DFT results

Formula	Case	Method	Remark	Result
SiH3 adlayer on the Si-terminated C49-TiSi2(021) surface (a < c < b)	in-plane cell area 1.36 nm²	RPBE//rev-vdW-DF2	not checked against measurements	average formation energy per adsorbate at a coverage of 0.7 nm⁻², relative to gas-phase SiH4 and H2 -0.44 eV; average formation energy per adsorbate at a coverage of 3.7 nm⁻², relative to gas-phase SiH4 and H2 -0.19 eV; average formation energy per adsorbate at a coverage of 5.2 nm⁻², relative to gas-phase SiH4 and H2 -0.12 eV; average formation energy per adsorbate at a coverage of 8.8 nm⁻², relative to gas-phase SiH4 and H2 0.43 eV; average formation energy per adsorbate at a coverage of 9.6 nm⁻², relative to gas-phase SiH4 and H2 0.55 eV
OH overlayer on NiSi(111) with both Ni and Si exposed	in-plane cell area 1.16 nm²	optB88-vdW//rev-vdW-DF2	not checked against measurements; the surface itself rearranges	average formation energy per adsorbate at a coverage of 12.1 nm⁻², relative to gas-phase H2O and H2 -1.07 eV
I adlayer on the Si-terminated TaSi2(10-12) surface	in-plane cell area 1.53 nm²	optB88-vdW//rev-vdW-DF2	not checked against measurements; the surface itself rearranges	mean formation energy per adsorbate at 7.9 per nm², against I2(g) -1.23 eV
an adlayer of atomic F on Si-terminated MnP-type RhSi(011) (axes b < a < c)	1.58 nm² cell	optB88-vdW//rev-vdW-DF2	not checked against measurements; the surface itself rearranges; may be far too high, as forms that rebuild the surface were set aside	mean formation energy per adsorbate at 12.6 per nm², against F2(g) -3.69 eV; mean formation energy per adsorbate at 17.7 per nm², against F2(g) -3.46 eV; mean formation energy per adsorbate at 18.9 per nm², against F2(g) -3.40 eV
F adlayer on IrSi(011) with Si termination, indexed with b < a < c	in-plane cell area 1.57 nm²	RPBE//rev-vdW-DF2	not checked against measurements; the surface itself rearranges; at best metastable in rev-vdW-DF2; may be far too high, as forms that rebuild the surface were set aside	mean formation energy per adsorbate at 12.7 per nm², against F2(g) -3.15 eV
atomic F adlayer on Mo/N-terminated β-Mo2N(001)	in-plane cell area 1.08 nm²	RPBE//rev-vdW-DF2	not checked against measurements	mean formation energy per adsorbate at 0.9 per nm², against F2(g) -3.91 eV; mean formation energy per adsorbate at 3.7 per nm², against F2(g) -3.87 eV; mean formation energy per adsorbate at 5.6 per nm², against F2(g) -3.84 eV; mean formation energy per adsorbate at 9.3 per nm², against F2(g) -3.60 eV; mean formation energy per adsorbate at 11.1 per nm², against F2(g) -3.56 eV; mean formation energy per adsorbate at 13.0 per nm², against F2(g) -3.30 eV
atomic N adlayer on Co/Si-terminated CoSi2(110)	in-plane cell area 1.21 nm²	RPBE//rev-vdW-DF2	not checked against measurements; the surface itself rearranges; at best metastable in rev-vdW-DF2; may be far too high, as forms that rebuild the surface were set aside	mean formation energy per adsorbate at 10.7 per nm², against N2(g) -0.06 eV
overlayer of CHC species on the ScSi(010) slab terminated by both Sc and Si atoms (bulk axes c < a < b)	in-plane cell area 1.16 nm²	RPBE//rev-vdW-DF2	not checked against measurements; the surface itself rearranges; at best metastable in rev-vdW-DF2	average formation energy per adsorbate at a coverage of 9.5 nm⁻², relative to gas-phase CH4 and H2 4.32 eV
O adlayer on the Si-terminated NbSi2(10-12) surface	in-plane cell area 1.53 nm²	RPBE//rev-vdW-DF2	not checked against measurements; the surface itself rearranges	mean formation energy per adsorbate at 2.0 per nm², against O2(g) -3.32 eV; mean formation energy per adsorbate at 5.9 per nm², against O2(g) -3.27 eV; mean formation energy per adsorbate at 7.8 per nm², against O2(g) -3.25 eV; mean formation energy per adsorbate at 11.7 per nm², against O2(g) -3.25 eV; mean formation energy per adsorbate at 13.7 per nm², against O2(g) -3.25 eV; mean formation energy per adsorbate at 15.6 per nm², against O2(g) -3.21 eV
CN adsorbate layer on the Si termination of HfSi(210) (axis convention b < c < a)	in-plane cell area 1.07 nm²	optB88-vdW//rev-vdW-DF2	not checked against measurements; at best metastable in rev-vdW-DF2	mean energy of formation per adspecies at a surface density of 7.5 nm⁻², relative to CH4(g), NH3(g) and H2(g) 2.27 eV
atomic N adlayer on Al/Ir-terminated IrAl(110)	in-plane cell area 1.02 nm²	rev-vdW-DF2	not checked against measurements; the surface itself rearranges	mean formation energy per adsorbate at 5.9 per nm², against N2(g) 0.16 eV; mean formation energy per adsorbate at 11.7 per nm², against N2(g) 0.31 eV
an adlayer of atomic F on Ni-terminated δ-Ni2Si(100) (axes b < a < c)	1.05 nm² cell	RPBE//rev-vdW-DF2	not checked against measurements; the surface itself rearranges	mean formation energy per adsorbate at 5.7 per nm², against F2(g) -3.23 eV; mean formation energy per adsorbate at 7.6 per nm², against F2(g) -3.19 eV; mean formation energy per adsorbate at 9.6 per nm², against F2(g) -3.06 eV; mean formation energy per adsorbate at 11.5 per nm², against F2(g) -2.99 eV